| Formula | Symmetry | Case | Functional | Remark | Result |
|---|---|---|---|---|---|
| Ge2 Ni1 Zr2 | No. 12 | Cu on the Ni site (CuNi), substituted fraction x = 1/6 | r²SCAN | - | density of states within about 0.4 eV of the Fermi level 0.486 states/eV per atom |
| gamma′-Ni3Al | Pm-3m | Cu substituting for Al, 1 in 8 | HSE06 | - | substitution energy 2.35 eV |
| Al5 In1 | No. 123 | neutral In antisite on the Al site (InAl) (site 3 of 3), 54-atom simulation cell | mTASK | doubtful | density of states within about 0.4 eV of the Fermi level 0.329 states/eV per atom |
| alpha″-Fe8N | - | - | MACE-MPA-0 (machine-learned potential) | - | volume 11.1 Å³ per atom |
| strontium tellurate (SrTeO4) | No. 88 | neutral Te vacancy (VTe), 24-atom simulation cell | HSE06 | - | theoretical widest gap near the Fermi level 2.305 eV; theoretical gap between filled and empty levels 2.305 eV; net spin moment of the cell 6 μB |
| Al2 As1 Ga4 P5 | No. 1 | - | HSE06 | - | mean distance from Al to its 4 nearest neighbours 2.386 Å |
| TaNb2CN2 | P3m1 | - | HSE03 | - | density of states within about 0.4 eV of the Fermi level 0.261 states/eV per atom |
| Ag4 Ni1 Sc5 | - | (110) surface slab, film thickness ~9 Å, plane indexed on the ordered lattice, Cd replacing the outermost Ag atoms | GGA-PBEsol | - | work function 3.84 eV |
| As3 Ga4 In1 P2 | No. 119 | - | HSE06 | - | theoretical band gap 1.43 eV |
| TiIrAu | C2/m | (100) surface, 4.4 Å film | GGA-PBEsol | - | surface energy 1.97 J/m² |
| Ba1 Cu1 Ga4 Pt2 | No. 166 | neutral Ba vacancy (VBa), vs. pure elements, 32 atoms/cell | HSE06 | doubtful: it includes the strain energy of another functional's geometry | formation energy 2.51 eV |
| Ti5Pt4Pd | P4/mmm | - | HSE06 | doubtful: it includes the strain energy of another functional's geometry | formation energy -0.91 eV per atom |